corundum (alumina), C replacing O, charge -1, spin 1/2, about C2 symmetry, nucleus: Al with 6 O at 1.86 to 1.96 Å, 4.67 Å from the atom with the most spin, mean of 2 alike by r2SCAN on HSE06 geometries (remark: the isotropic part lacks core polarization) → a_iso(²⁷Al) 10.0 MHz, axial hyperfine coupling constant b of ²⁷Al with A∥ = a + 2b 1.02 MHz
aluminum nitride (AlN), complex formed by a missing N atom and a missing Al atom, charge +1, spin 1/2, about C1 symmetry, nucleus: Al with 4 N at 1.87 to 1.89 Å, 1.88 Å from the atom with the most spin by r2SCAN on HSE06 geometries (remark: the isotropic part lacks core polarization) → a_iso(²⁷Al) -25.4 MHz, axial hyperfine coupling constant b of ²⁷Al with A∥ = a + 2b 1.50 MHz